Computed values

* amorphous Si3N4, surface groups: 4.3 NH2/nm² + 4.3 NH/nm², reaction N-H* + Mo(cht)(CO)3 → N-Mo(CO)3(cht·H)* (Mo(cht)(CO)3 = tricarbonyl(cycloheptatriene)molybdenum), 1.16 nm² cell, gas at 10 Pa: transition-state theory on optB88-vdW//r²SCAN+rVV10 (remark: r2SCAN+rVV10 missed its lab check on sticking probabilities; a higher saddle may lie on the way; a lower path may exist; its edge-sharing tetrahedra may be unusually reactive; one patch of a glass that a learned potential made; the product can fall back, so it assumes a further step that takes 1 s; the slab has a lower form; with estimated vibrations) log10 of the net turnover frequency in s⁻¹ at 150 °C, neglecting competing reactions -16.6, log10 of the net turnover frequency in s⁻¹ at 250 °C, neglecting competing reactions -16.3, log10 of the net turnover frequency in s⁻¹ at 350 °C, neglecting competing reactions -16.0, log10 of the net turnover frequency in s⁻¹ at 450 °C, neglecting competing reactions -15.8